At the r2SCAN level, Hg2SSe in R-3m shows a density of states within about 0.2 eV of the Fermi level of 0.415 states/eV per atom and a mean Fermi velocity of 4.817 10⁵ m/s.
At the MACE-MPA-0 (machine-learned potential) level, BaHfS3 in I4/mcm shows an energy of formation of -1.8 eV/atom.
At the r²SCAN+D3(BJ)-ATM level, hafnium titanate (HfTiO4) in Cmmm shows a volume of 11 Å³/atom.
According to PBE, Sc2Zn2CP2 in P-6m2 (-1.2% biaxial strain parallel to (0001)) has a lattice constant a of 3.764 Å, a lattice constant c of 9.598 Å, a density of 4.155 g/cm³, a mean distance to the nearest neighbour of 2.253 Å, a shortest distance from Sc to its first shell of neighbours of 2.173 Å and a longest distance from Sc to its first shell of neighbours of 2.812 Å.